First-principles data

With r2SCAN+rVV10, we obtain for NH₄Ga(NH₃)F₄ in C2/m an electron effective mass m* of 0.51 m₀. With r2SCAN+rVV10, we obtain for PbInS₂Cl in P2₁/m an electron effective mass m* of 0.45 m₀. With r2SCAN, we obtain for RhSbAs in P2₁/c an electron effective mass m* of 0.36 m₀. With r2SCAN+rVV10, we obtain for C₁₀H₁₆N₁₀OS₂ in P1̄ an electron effective mass m* of 6.90 m₀. Calculations on Ge₂SiSe₄ in P2₁/c with r2SCAN+rVV10 yield an electron effective mass m* of 0.59 m₀. With r2SCAN, we obtain for Ag₃Cd₂RuO₆ in C2/m an electron effective mass m* of 1.60 m₀. With r2SCAN, we obtain for cesium hexafluorozirconate in P3̄m1 an electron effective mass m* of 10.00 m₀. With r2SCAN, we obtain for AcTiTaO6 in C2 an electron effective mass m* of 5.20 m₀. Calculations on LiHfPdIn in F4̄3m with r2SCAN yield an electron effective mass m* of 0.82 m₀. With r2SCAN+U, we obtain for Ca5Cr3O12Cl in P63 an electron effective mass m* of 17.00 m₀. Calculations on ZnNiAs₂O₇ in P2₁/c with r2SCAN+U yield an electron effective mass m* of 0.36 m₀. With r2SCAN, we obtain for CsRu(AsO₄)₂ in P3̄ an electron effective mass m* of 5.10 m₀. With r2SCAN, we obtain for NH₄CsCl₂ in I4₁/amd an electron effective mass m* of 0.46 m₀. With r2SCAN+rVV10, we obtain for C₆H₁₃NO₂ in P1 an electron effective mass m* of 11.00 m₀. Calculations on SmMoO4F in P21/c with r2SCAN yield an electron effective mass m* of 3.40 m₀. Calculations on V25O32 in P1 with r2SCAN+U yield an electron effective mass m* of 15.00 m₀.